Calculated properties

When the band of the O-H stretch of hydrogen-bonded OH bonded to Si (one mode per cell) at the reacting site after the step O-H* + Ir(EtCp)(cod) → O-Ir(cod)* + EtCpH (cod = 1,5-cyclooctadiene) on SiO2(101) (α-cristobalite, 4.9 single silanols/nm²) (1.6 nm² surface cell) is calculated with rev-vdW-DF2 (remark: not checked against measurements; the product may have lower forms), the infrared intensity (per cell, field normal to the surface) is 30 km/mol.
When the band of the Si-H stretch of SiH2 bonded to two Si (4 modes per cell) at the reacting site before the step H* + H* → H2(g) (with one atom from each of two neighbouring top atoms that aren't dimerised (SiH-H and SiH-H); each site atom also has an outer H) on H-terminated Si(001)-(2×1) (2.4 nm² surface cell) is calculated with r²SCAN+rVV10 (remark: not checked against measurements), the infrared intensity (per cell, field normal to the surface) is 26 km/mol.